r2SCAN+D4 predicts that BiCl3 (P-3) has a magnetic moment per atom of 0.0 μB/atom.